First-principles data

[r²SCAN+rVV10] amorphous Si3N4 with surface densities of 4.3 NH2 and 4.3 NH per nm², tetrakis(dimethylamido)molybdenum adsorbed on a full inhibitor layer of acetylacetone (enol) (bound by Hacac + NH2* → C5H7O2* + NH3; 3.4 per nm²), less one molecule per cell,, 1.16 nm² of surface per supercell (remark: one patch of a glass that a learned potential made; the slab has a lower form): shortest distance from the molecule's Mo to an inhibitor's O = 2.05 angstrom, height of the precursor Mo atom above the topmost heavy atom of the undisturbed layer = 2.5 angstrom, Q_Bader(adsorbate) = 0.38 e